Task: estimate the harmonic transition-state theory on rev-vdW-DF2 result for cyclo[C(C(CH$_2$)(CH$_3$))CH(O)CHC(CH$_2$)CHCH]* → cyclo[C(C(CH$_2$)$_2$)CH(O)CHC(CH$_2$)CHCH]* + H* on Ru(0001) (remark: this method missed its lab check on barriers).
Answer: decadic logarithm of the forward rate coefficient in s⁻¹ at 200 °C 13.0, decadic logarithm of the forward rate coefficient in s⁻¹ at 300 °C 13.1, decadic logarithm of the forward rate coefficient in s⁻¹ at 400 °C 13.1 and log10 of the reverse reaction rate per site in s⁻¹ at unit coverages and 300 °C 6.7

Task: estimate the harmonic transition-state theory on RPBE//rev-vdW-DF2 result for BH$_2$OC(CH$_3$)(CHC(CH$_3$)(O))* → BHOC(CH$_3$)(CHC(CH$_3$)(O))* + H* on Mo(111).
Answer: decadic logarithm of the forward rate coefficient in s⁻¹ at 200 °C 13.0, decadic logarithm of the forward rate coefficient in s⁻¹ at 300 °C 13.1, decadic logarithm of the forward rate coefficient in s⁻¹ at 400 °C 13.1, log10 of the reverse reaction rate per site in s⁻¹ at unit coverages and 300 °C 8.2 and log10 of the reactive sticking coefficient at 300 °C 0.0